Simulation summary

PBEsol ΔSCF on r2SCAN+rVV10 geometries predicts that a surface Cu atom (bonded to 9 Cu, and to C and Fe of the adsorbate; level with the adsorbate-free surface's top heavy atom; one of 2 alike) beside reacted Fe(CO)5 (split into C4FeO4 (on Cu) and CO (on Cu)) on Cu(111) (clean surface) (adsorbate coverage of 1.14 per nm²) (remark: its lab check passed, but had no case like this; other products may be lower) has a core-level Cu 2p3/2 binding energy (from the Fermi level, calibrated to one measured line) of 932.97 eV and a core-level Cu 2p3/2 binding-energy shift (relative to the substrate's own line) of 0.16 eV.